DFT results

Calculations on a complex of nitrogen at the oxygen position and the lanthanum vacancy (NO–VLa) in rhombohedral lanthanum aluminium oxide (charge state +1, C1 symmetry) with DFT-r2SCAN yield a mean distance from N to 2 O neighbours (for the defect's N) of 1.387 Å and a net spin moment of 1 μB.